Y4AuTe2Se (P2/m) | r2SCAN+rVV10 | 450 nm reflectance 29 % | 550 nm reflectance 30 % | 633 nm reflectance 32 % | 650 nm reflectance 32 %
FeCo2NiN (P4/mmm) | r2SCAN meta-GGA | magnetization 1.51 T | spin polarization at the Fermi level -67 %
TlBi2MnO6 (P1) | r2SCAN+U | distance between the nearest manganese and oxygen atoms 1.93 angstrom | distance between the nearest thallium and oxygen atoms 2.15 angstrom | distance between the nearest bismuth and oxygen atoms 2.18 angstrom
Cu2HfS3 (C2/m) | HSE06 hybrid DFT | computed VBM–CBM gap 1.57 eV